First-principles data

DFT (r2SCAN) run on CuMg4O5 [C2/m], at 600 K finished: phonon frequency at 50% of cumulative κ_lat (grain size 100 nm) = 159 1/cm, phonon frequency at 90% of cumulative κ_lat (grain size 100 nm) = 421 1/cm
r2SCAN+rVV10 run on CuHg2GaTe4 [I-42m], at 300 K finished: phonon frequency at 50% of cumulative κ_lat (grain size 100 nm) = 37 1/cm, phonon frequency at 90% of cumulative κ_lat (grain size 100 nm) = 81 1/cm
DFT (r2SCAN) run on SrAu2S4 [I41/a], at 300 K finished: phonon frequency at 50% of cumulative κ_lat (grain size 100 nm) = 44 1/cm, phonon frequency at 90% of cumulative κ_lat (grain size 100 nm) = 100 1/cm
r2SCAN+rVV10 run on Ba2HfTe2S2 [I4/mmm], at 300 K finished: phonon frequency at 50% of cumulative κ_lat (grain size 100 nm) = 57 1/cm, phonon frequency at 90% of cumulative κ_lat (grain size 100 nm) = 148 1/cm
DFT (r2SCAN) run on BaYAgS3 [Cmcm], at 300 K finished: phonon frequency at 50% of cumulative κ_lat (grain size 100 nm) = 63 1/cm, phonon frequency at 90% of cumulative κ_lat (grain size 100 nm) = 144 1/cm
DFT (r2SCAN) run on GaScZnO4 [No. 74], absolute temperature 300 K finished: phonon frequency at 50% of cumulative κ_lat (grain size 100 nm) = 91 1/cm, phonon frequency at 90% of cumulative κ_lat (grain size 100 nm) = 252 1/cm
DFT (r2SCAN) run on Al2Cs2Sb2O7 [No. 164], absolute temperature 300 K finished: phonon frequency at 50% of cumulative κ_lat (grain size 100 nm) = 60 1/cm, phonon frequency at 90% of cumulative κ_lat (grain size 100 nm) = 239 1/cm
r2SCAN+rVV10 run on β-BiKS2, absolute temperature 300 K finished: phonon frequency at 50% of cumulative κ_lat (grain size 100 nm) = 69 1/cm, phonon frequency at 90% of cumulative κ_lat (grain size 100 nm) = 146 1/cm